Calculated properties

With DFT (r2SCAN), we obtain for MgLi$_{14}$Si$_4$ (space group #122) a formation energy per atom of -0.27 eV per atom.
Calculations on SrCoGe (space group Pnma) with DFT (r2SCAN) yield a formation energy per atom of -0.31 eV per atom.
Calculations on ThTl$_3$Cl$_7$ (space group #8) with r2SCAN+rVV10 yield a formation energy per atom of -1.84 eV per atom.
With r2SCAN+U, we obtain for Co$_3$NiNa$_3$O$_8$ (space group #166) a formation energy per atom of -1.42 eV per atom.
Calculations on Al$_3$Ag$_6$Sr$_2$ (space group #167) with DFT (r2SCAN) yield a formation energy per atom of -0.29 eV per atom.
With r2SCAN+U, we obtain for PuMnRbBr$_6$ (space group #163) a formation energy per atom of -1.76 eV per atom.
With r2SCAN+U+rVV10, we obtain for FeUI6 (space group C2/m) a formation energy per atom of -0.83 eV per atom.
Calculations on TcHgO$_4$F (space group #12) with r2SCAN+rVV10 yield a formation energy per atom of -1.30 eV per atom.
With DFT (r2SCAN), we obtain for ZrPbCs$_2$O$_4$ (space group #59) a formation energy per atom of -2.23 eV per atom.
Calculations on FeCu$_2$OCl$_2$ (space group #36) with r2SCAN+U yield a formation energy per atom of -0.80 eV per atom.
With DFT (r2SCAN), we obtain for SnZnNi$_{14}$ (space group #123) a formation energy per atom of -0.03 eV per atom.
Calculations on TaNpO$_4$ (space group #13) with DFT (r2SCAN) yield a formation energy per atom of -3.37 eV per atom.
Calculations on FeBaNaH$_6$ (space group #216) with DFT (r2SCAN) yield a formation energy per atom of -0.33 eV per atom.
With DFT (r2SCAN), we obtain for Ag$_5$Mg$_4$ (space group #71) a formation energy per atom of -0.14 eV per atom.
Calculations on UGeCl$_6$ (space group #148) with r2SCAN+U yield a formation energy per atom of -1.59 eV per atom.
Calculations on C$_{11}$H$_{11}$N$_5$O$_4$ (space group #2) with r2SCAN+rVV10 yield a formation energy per atom of -0.25 eV per atom.
With DFT (r2SCAN), we obtain for W2Mn3Fe (space group R-3m) a formation energy per atom of 0.14 eV per atom.
Calculations on Co2NiSi (space group P4/mmm) with DFT (r2SCAN) yield a formation energy per atom of -0.26 eV per atom.
With DFT (r2SCAN), we obtain for Al$_3$Cu$_2$Ca$_3$ (space group #62) a formation energy per atom of -0.23 eV per atom.
With DFT (r2SCAN), we obtain for Au$_2$PtY (space group #139) a formation energy per atom of -0.82 eV per atom.
Calculations on Pt$_3$NiCo$_4$ (space group #71) with DFT (r2SCAN) yield a formation energy per atom of -0.11 eV per atom.
Calculations on Zr$_4$EuSr$_3$O$_{12}$ (space group #6) with DFT (r2SCAN) yield a formation energy per atom of -3.58 eV per atom.
Calculations on C$_6$H$_{12}$CaO$_{14}$P$_2$ (space group #2) with r2SCAN+rVV10 yield a formation energy per atom of -1.26 eV per atom.
Calculations on Nb$_{10}$BaSiO$_{19}$ (space group #173) with DFT (r2SCAN) yield a formation energy per atom of -2.78 eV per atom.